Computed values

Task: estimate the DFT (PBEsol) result for $\mathrm{Hf_{Au}}$ in purple plague (Al$_2$Au) (25% Hf doping) (remark: doubtful: the k-mesh, or the interpolation on it, may be too coarse).
Answer: density of states within about 0.4 eV of the Fermi level 0.401 states/eV per atom

Q: What does DFT (PBEsol) give for BiSnCuTe$_3$ in #11?
A: The density of states within about 0.4 eV of the Fermi level is 0.261 states/eV per atom.

Q: What does vdW-DF3-opt2 give for Sc$_6$P$_2$S$_3$O in #2?
A: The density of states within about 0.4 eV of the Fermi level is 0.409 states/eV per atom.

Task: estimate the v2-sregTM result for $\mathrm{B_{C}}$ (next to 3 Ti and 3 V) in Al$_2$VTi$_4$C$_3$ in #166 (1 out of 12).
Answer: density of states within about 0.4 eV of the Fermi level 0.382 states/eV per atom

Task: estimate the r2SCAN+rVV10 result for Pb$_2$CGe in #160.
Answer: density of states within about 0.4 eV of the Fermi level 0.243 states/eV per atom

Q: What does DFT (r2SCAN) give for $\mathrm{Be_{Cu}}$ in AlCuPt$_2$ in #123 (1 out of 8)?
A: The density of states within about 0.4 eV of the Fermi level is 0.207 states/eV per atom.

Q: What does vdW-DF2 give for $\mathrm{Zn_{Cu}}$ in Cu$_3$SbS$_4$ in #215 (1 out of 12)?
A: The density of states within about 0.4 eV of the Fermi level is 0.297 states/eV per atom.

Task: estimate the DFT (PBEsol) result for SnAg$_7$Au$_3$ in #156.
Answer: density of states within about 0.4 eV of the Fermi level 0.287 states/eV per atom

Q: What does vdW-DF3-opt1 give for $\mathrm{V_{W}}^{0}$ (site 1 of 3) in ReW$_3$S$_2$Se$_6$ in #6 (calculated in a cell of 24 atoms)?
A: The density of states within about 0.4 eV of the Fermi level is 0.464 states/eV per atom.

Q: What does HISS give for $\mathrm{Mo_{Ti}}$ (14-fold site) in Ti$_6$BSb$_2$ in #189 (1 out of 18)?
A: The density of states within about 0.4 eV of the Fermi level is 0.410 states/eV per atom.

Q: What does r2SCAN-L give for $\mathrm{Si_{P}}$ (next to 3 Al and 1 In) in Al$_2$InP$_2$Sb in #156 (25% Si doping)?
A: The density of states within about 0.4 eV of the Fermi level is 0.176 states/eV per atom.

Task: estimate the HSE12s result for $\mathrm{H_{i}}^{0}$ in GaFeMnCr in #216 (calculated in a cell of 32 atoms).
Answer: density of states within about 0.4 eV of the Fermi level 0.463 states/eV per atom